Computed values

| Crystal | Space group | Theory | Result |
|---|---|---|---|
| Li2IrO3 | P-1 | r2SCAN shifted to the HSE06 gap | computed optical absorption onset relative to E<sub>g</sub> 0.03 eV; direct-transition absorption onset at α = 10 × 10⁴ cm⁻¹ 2.08 eV; α<sub>dir</sub>(589 nm) 13 per μm; limiting efficiency of a 0.5-micrometre-thick solar cell based on the direct absorption spectrum 28.8 % |
| BaRh(SO4)2 | P-1 | r2SCAN shifted to the HSE06 gap | computed optical absorption onset relative to E<sub>g</sub> 0.14 eV |
| Ca3C3Se | Cmmm | r2SCAN shifted to the HSE06 gap | computed optical absorption onset relative to E<sub>g</sub> 0.14 eV; α<sub>dir</sub>(589 nm) 4.0 per μm |
| Ra<sub>2</sub>Te<sub>3</sub> | P-1, no. 2 | r2SCAN+rVV10 shifted to the HSE06 gap | computed optical absorption onset relative to E<sub>g</sub> 0.35 eV; α<sub>dir</sub>(589 nm) 3.4 per μm |
| Ag<sub>2</sub>TcBr<sub>4</sub>F<sub>2</sub> | P-1, no. 2 | r2SCAN+rVV10 shifted to the HSE06 gap | computed optical absorption onset relative to E<sub>g</sub> 0.12 eV |
| Rb2BiF6 | P21/c | r2SCAN shifted to the HSE06 gap | computed optical absorption onset relative to E<sub>g</sub> 0.08 eV; direct-transition absorption onset at α = 10 × 10⁴ cm⁻¹ 1.63 eV; limiting efficiency of a 0.5-micrometre-thick solar cell based on the direct absorption spectrum 4.2 % |
| NaTeF<sub>6</sub> | P312, no. 149 | r2SCAN shifted to the HSE06 gap | computed optical absorption onset relative to E<sub>g</sub> 0.26 eV; direct-transition absorption onset at α = 10 × 10⁴ cm⁻¹ 1.81 eV; α<sub>dir</sub>(589 nm) 0.00 per μm; limiting efficiency of a 0.5-micrometre-thick solar cell based on the direct absorption spectrum 4.7 % |
| Cs<sub>2</sub>Pb<sub>2</sub>SeS<sub>2</sub> | C2/m, no. 12 | r2SCAN+rVV10 shifted to the HSE06 gap | computed optical absorption onset relative to E<sub>g</sub> 0.16 eV; limiting efficiency of a 0.5-micrometre-thick solar cell based on the direct absorption spectrum 26.8 % |